compound & space group & system & functional & remark & result \\
\hline
4H-SiC & - & interstitial hydrogen atom paired with a vanadium dopant on a silicon site, 4H polytype, charge +1, spin 1/2, on the quasi-cubic site of Si, about C1 symmetry, nucleus: C with 3 Si at 1.86 Å and 1 V at 1.98 Å, 1.98 Å from the atom with the most spin & r2SCAN on HSE06 geometries & in a test radical the isotropic part was over 25% off the all-electron value & isotropic ¹³C hyperfine coupling a -6.57 MHz; axial ¹³C hyperfine coupling b (A∥ = a + 2b) 4.06 MHz \\
C & #227 & carbon self-interstitial paired with beryllium on a lattice site, charge -1, spin 1/2, about C1 symmetry, nucleus: C with 2 C at 1.25 to 1.34 Å and 1 Be at 1.59 Å, part of the defect and with the most spin & HSE06 & this charge is never the stable one & isotropic ¹³C hyperfine coupling a 146 MHz; axial ¹³C hyperfine coupling b (A∥ = a + 2b) 72.3 MHz; net spin on the atom (in its Voronoi cell) 0.641 electrons; net s spin on the atom (in its PAW sphere) 0.033 electrons; net p spin on the atom (in its PAW sphere) 0.417 electrons \\